RPBE on r2SCAN geometries run on reconstructed m-HfO2(001) (initially bare) with 5.7 per nm² of O→2 Cl substitutions, recoil ejection of HfCl4 from the surface, kick along the outward normal to the entire HfCl4 group with the ligands it shares with neighbours, 2 Hf–O and 3 Cl–Hf surface bonds, Hf 2.26 Å beneath the top atom, cell area 1.06 nm², 0 K (remark: not checked against measurements) finished: neutral HfCl4 removal energy at frozen geometry = 6.07 eV
PBEsol on r2SCAN geometries run on initially bare Cu(100), then modified (added Cl: 7.9 per nm²), recoil ejection of CuCl from the surface, kick along the outward normal to the group CuCl as a whole with ligands that it shared with its neighbours, which has 8 Cu-Cu, 1 Cu-Cl and 3 Cl-Cu bonds to the surface and whose Cu lies 1.66 Å below the highest atom, 1.01 nm² cell at 0 K (remark: the same calculation in r2SCAN missed its lab check on differences between elements' cohesive energies) finished: neutral CuCl removal energy at frozen geometry = 4.85 eV
RPBE on r2SCAN geometries run on H/Ge(100)-(2×1) (two H per dimer, one on each atom), recoil ejection of H from the surface, highest-lying H (1 H-Ge bond to the surface) kicked 25° from the outward normal at a random open azimuth, 1.28 nm² in-plane cell, 0 K (remark: the same calculation in r2SCAN missed its lab check on differences between elements' cohesive energies) finished: unrelaxed removal energy of neutral H (all atoms fixed) = 2.95 eV
RPBE on r2SCAN geometries run on aluminum (110) (clean starting surface, added bromine coverage 2.2 nm⁻²), recoil ejection of Br from the surface, Br recoil perpendicular to and away from the surface, outermost site, 1 Br–Al surface bond, cell area 0.90 nm², 0 K (remark: the same calculation in r2SCAN missed its lab check on differences between elements' cohesive energies) finished: unrelaxed removal energy of neutral Br (all atoms fixed) = 2.95 eV